Computed values

ordered Sn0.25Ge0.25Si0.5O2 (space group Imm2, no. 44), (100) in-plane biaxial strain of +2.4% by SevenNet-l3i5 (machine-learned potential) -> total energy per atom referenced to zero strain 18.84 meV per atom, direction-averaged in-plane stress σip (positive for tension) 12.55 GPa
In2Al2S5O (space group C2, no. 5), -1% axial strain in the [100] direction by PET-OMAD-S+D3(BJ) (machine-learned potential) -> total energy per atom referenced to zero strain 0.578 meV per atom, uniaxial stress σ (positive in tension) -1.060 GPa
In8Te2Se3S3 (space group Pm), +1.5% biaxial strain in the (001) plane by PET-MAD-S 1.6+D3(BJ) (machine-learned potential) -> total energy per atom referenced to zero strain 3.243 meV per atom, direction-averaged in-plane stress σip (positive for tension) 1.133 GPa
ordered Sn0.5Si0.5C (space group P-4m2, no. 115), (100) in-plane biaxial strain of -1% by LDA -> total energy per atom referenced to zero strain 3.521 meV per atom, direction-averaged in-plane stress σip (positive for tension) -4.415 GPa
SnWO5 (space group Pmc2_1, no. 26), -2% axial strain in the [001] direction by r2SCAN -> total energy per atom referenced to zero strain 0.735 meV per atom, uniaxial stress σ (positive in tension) -0.749 GPa
ordered Ge0.3Si0.7 (space group R3m, no. 160), (010) in-plane biaxial strain of -0.8% by PBEsol -> total energy per atom referenced to zero strain 1.644 meV per atom, direction-averaged in-plane stress σip (positive for tension) -1.565 GPa
ordered In0.5Ga0.5P0.5As0.5 (space group P3m1, no. 156), (0001) in-plane biaxial strain of -2.4% by LDA -> total energy per atom referenced to zero strain 13.37 meV per atom, direction-averaged in-plane stress σip (positive for tension) -3.921 GPa
PbSnO2 (space group P4mm, no. 99), +1% axial strain in the [110] direction by rev-vdW-DF2 -> total energy per atom referenced to zero strain 0.725 meV per atom, uniaxial stress σ (positive in tension) 1.346 GPa
Mg2ZnO3 (space group P-3m1, no. 164), +0.8% axial strain in the [0001] direction by rigid-ion Morse (force field) -> total energy per atom referenced to zero strain 0.516 meV per atom, uniaxial stress σ (positive in tension) 2.211 GPa
Ba4ZrTiSn2O12 (space group I4/mmm), +2% biaxial strain in the (100) plane by rigid-ion Morse (force field) -> total energy per atom referenced to zero strain 10.62 meV per atom, direction-averaged in-plane stress σip (positive for tension) 5.950 GPa
TiMo7 (space group C2/m, no. 12), -1% axial strain in the [001] direction by r2SCAN (remark: doubtful) -> total energy per atom referenced to zero strain 1.176 meV per atom
GeTiO4 (space group F-43m, no. 216), -4.5% (001) biaxial strain, out-of-plane dimension fixed by r2SCAN -> total energy per atom referenced to zero strain 75.35 meV per atom, direction-averaged in-plane stress σip (positive for tension) -12.41 GPa
wurtzite AlN (space group P63mc), +2.4% uniaxial strain along [11-20] by PBEsol -> total energy per atom referenced to zero strain 5.613 meV per atom, uniaxial stress σ (positive in tension) 7.158 GPa
Bi2Te2S (space group R-3m, no. 166), (0001) in-plane biaxial strain of -0.8% by PBE+D3(BJ) -> total energy per atom referenced to zero strain 1.023 meV per atom, direction-averaged in-plane stress σip (positive for tension) -0.621 GPa
ordered ZnS0.875Se0.125 (space group P3m1, no. 156), +3% [0001] uniaxial strain, lateral dimensions fixed by LDA -> total energy per atom referenced to zero strain 6.915 meV per atom, uniaxial stress σ (positive in tension) 4.431 GPa
cuprite copper(I) oxide, (001) in-plane biaxial strain of +2.4% by MACE-MPA-0 (machine-learned potential) -> total energy per atom referenced to zero strain 2.906 meV per atom, direction-averaged in-plane stress σip (positive for tension) 1.459 GPa
Cu2InScO4 (space group P-3m1, no. 164), (11-20) in-plane biaxial strain of +0.75% by PET-OMat-S (machine-learned potential) -> total energy per atom referenced to zero strain 1.302 meV per atom, direction-averaged in-plane stress σip (positive for tension) 2.040 GPa
FeCoPtNi (space group Pmmm, no. 47), (010) in-plane biaxial strain of -1.2% by PET-OMat-S (machine-learned potential) -> total energy per atom referenced to zero strain 2.712 meV per atom, direction-averaged in-plane stress σip (positive for tension) -2.950 GPa
alpha-zirconium (space group P6_3/mmc, no. 194), (10-10) in-plane biaxial strain of +3% by PET-OMat-S (machine-learned potential) -> total energy per atom referenced to zero strain 16.79 meV per atom, direction-averaged in-plane stress σip (positive for tension) 4.058 GPa
Fe2PtPd3Ni2 (space group Pmm2), -0.8% biaxial strain in the (001) plane by EAM (force field) -> total energy per atom referenced to zero strain 0.778 meV per atom, direction-averaged in-plane stress σip (positive for tension) -1.219 GPa
MnCoPtNi (space group Pmmm, no. 47), (001) in-plane biaxial strain of +3% by SevenNet-0 (machine-learned potential) -> total energy per atom referenced to zero strain 6.260 meV per atom, direction-averaged in-plane stress σip (positive for tension) 2.469 GPa
SnSi3O8 (space group Immm), +3% biaxial strain in the (010) plane by rigid-ion Morse (force field) -> total energy per atom referenced to zero strain 23.87 meV per atom, direction-averaged in-plane stress σip (positive for tension) 13.19 GPa
GeSi7 (space group Pm), +2.4% uniaxial strain along [001] by PET-MAD-S 1.6 (machine-learned potential) -> total energy per atom referenced to zero strain 5.205 meV per atom, uniaxial stress σ (positive in tension) 3.372 GPa
Ti6BSi2 (space group P-62m, no. 189), strained +3% in shear between [1-100] and [0001] by AM05 (remark: doubtful: it includes the strain energy of another functional's geometry) -> total energy per atom referenced to zero strain 4.793 meV per atom